We ran r2SCAN+D3(BJ)+SOC on HfTa₂C₂ [No. 71] and found that its ΔEf is -0.8 eV/atom. When ordered CdSe₀.₂₅Te₀.₇₅ [No. 38] is calculated with r²SCAN, the ΔEf is -0.6 eV/atom. When Al₅P₂AsSb₂ [No. 44] is calculated with r²SCAN, the ΔEf is -0.5 eV/atom. We ran r²SCAN on Al4AsSb3 [I-42m] and found that its ΔEf is -0.3 eV/atom. We ran LDA on TaVCu [No. 65] (remark: doubtful: it includes the strain energy of another functional's geometry) and found that its ΔEf is 0.1 eV/atom. When LiCu₂TaS₄ [No. 111] is calculated with r²SCAN, the ΔEf is -0.9 eV/atom. When ScRh₂Si [No. 139] is calculated with PET-OMAD-S (machine-learned potential), the ΔEf is -1.0 eV/atom. When pyrite-type PdAs₂ is calculated with HSE06 (remark: doubtful: it includes the strain energy of another functional's geometry), the ΔEf is -0.4 eV/atom.